Calculated properties

Q: What does r2SCAN+rVV10 give for InHfSe3 in P-3m1?
A: The enthalpy of formation is -1.17 eV per atom.

Q: What does r2SCAN give for cubic cesium hexaiodozirconate?
A: The enthalpy of formation is -1.48 eV per atom.

Task: estimate the r2SCAN+U result for thortveitite-type dimanganese diphosphate.
Answer: enthalpy of formation -2.46 eV per atom

Task: estimate the r2SCAN+U result for BaCaCo2O5 in P4mm.
Answer: enthalpy of formation -2.04 eV per atom